Simulation summary

1. AlGa₇Sb₈ (space group F-43m): HSE06 with spin-orbit coupling where it matters, over all directions me* 0.07 mₑ
2. O₃Te (space group Cmcm), carriers: electrons: HSE06 with spin-orbit coupling where it matters, over all directions me* 0.57 mₑ
3. Sn2GeN4 (space group Fd-3m): HSE06 with spin-orbit coupling where it matters, over all directions me* 0.16 mₑ
4. Zn2SnGeN4 (space group Pmn21): HSE06 with spin-orbit coupling where it matters, over all directions me* 0.18 mₑ